Calculated properties

ZnAl2Te3Se (space group P1), holes
functional: HSE06 + spin-orbit coupling
S at carrier concentration 1e+18 cm⁻³ and T = 600 K: 588 μV K⁻¹
S at carrier concentration 1e+19 cm⁻³ and T = 600 K: 393 μV K⁻¹
S at carrier concentration 1e+20 cm⁻³ and T = 600 K: 222 μV K⁻¹
S at carrier concentration 1e+21 cm⁻³ and T = 600 K: 105 μV K⁻¹

monoclinic indium monoselenide, p-type transport
functional: r2SCAN + spin-orbit coupling
S at carrier concentration 1e+18 cm⁻³ and T = 600 K: 550 μV K⁻¹
S at carrier concentration 1e+19 cm⁻³ and T = 600 K: 354 μV K⁻¹
S at carrier concentration 1e+20 cm⁻³ and T = 600 K: 178 μV K⁻¹
S at carrier concentration 1e+21 cm⁻³ and T = 600 K: 71 μV K⁻¹

Hg$_3$O$_2$Cl$_2$ (space group P2$_1$/c, #14), p-type transport
functional: r2SCAN + spin-orbit coupling
remark: The undoped crystal's own electrons and holes change the coefficient by 10 μV/K or more up to 10¹⁹ per cm³ at 600 K and up to 10²⁰ at 900 K, and the second set's often at heavier doping and lower temperature too. Those values, of which some even have their sign reversed, hang on the gap, and on giving electrons and holes the same relaxation time. r2SCAN usually makes a gap too narrow. HSE06 gives these bands a gap of 1.29 eV
S at carrier concentration 1e+18 cm⁻³ and T = 600 K: -92 μV K⁻¹
S at carrier concentration 1e+19 cm⁻³ and T = 600 K: 528 μV K⁻¹
S at carrier concentration 1e+20 cm⁻³ and T = 600 K: 366 μV K⁻¹
S at carrier concentration 1e+21 cm⁻³ and T = 600 K: 175 μV K⁻¹

TaY$_3$O$_7$ (space group Cmcm, #63), p-type transport
functional: r2SCAN + spin-orbit coupling
S at carrier concentration 1e+18 cm⁻³ and T = 600 K: 686 μV K⁻¹
S at carrier concentration 1e+19 cm⁻³ and T = 600 K: 488 μV K⁻¹
S at carrier concentration 1e+20 cm⁻³ and T = 600 K: 294 μV K⁻¹
S at carrier concentration 1e+21 cm⁻³ and T = 600 K: 129 μV K⁻¹

Sr$_5$(PO$_4$)$_3$F (strontium fluorapatite) (space group P6$_3$/m, #176), p-type transport
functional: HSE06 + spin-orbit coupling
remark: The holes are so heavy that they may hop rather than move in bands, which the calculation assumes
S at carrier concentration 1e+18 cm⁻³ and T = 600 K: 814 μV K⁻¹
S at carrier concentration 1e+19 cm⁻³ and T = 600 K: 616 μV K⁻¹
S at carrier concentration 1e+20 cm⁻³ and T = 600 K: 417 μV K⁻¹
S at carrier concentration 1e+21 cm⁻³ and T = 600 K: 220 μV K⁻¹

ZnZrNb2O8 (space group P2), electrons
functional: HSE06 + spin-orbit coupling
S at carrier concentration 1e+18 cm⁻³ and T = 600 K: -777 μV K⁻¹
S at carrier concentration 1e+19 cm⁻³ and T = 600 K: -579 μV K⁻¹
S at carrier concentration 1e+20 cm⁻³ and T = 600 K: -382 μV K⁻¹
S at carrier concentration 1e+21 cm⁻³ and T = 600 K: -194 μV K⁻¹

WGe$_2$ (tungsten digermanide) (space group Pnma, #62), free carriers (electrons)
functional: HSE06 + spin-orbit coupling
S at carrier concentration 1e+18 cm⁻³ and T = 600 K: 8 μV K⁻¹
S at carrier concentration 1e+19 cm⁻³ and T = 600 K: 7 μV K⁻¹
S at carrier concentration 1e+20 cm⁻³ and T = 600 K: 2 μV K⁻¹
S at carrier concentration 1e+21 cm⁻³ and T = 600 K: -40 μV K⁻¹

Zn5Te4S (space group Imm2), holes
functional: HSE06 + spin-orbit coupling
S at carrier concentration 1e+18 cm⁻³ and T = 600 K: 522 μV K⁻¹
S at carrier concentration 1e+19 cm⁻³ and T = 600 K: 326 μV K⁻¹
S at carrier concentration 1e+20 cm⁻³ and T = 600 K: 141 μV K⁻¹
S at carrier concentration 1e+21 cm⁻³ and T = 600 K: 49 μV K⁻¹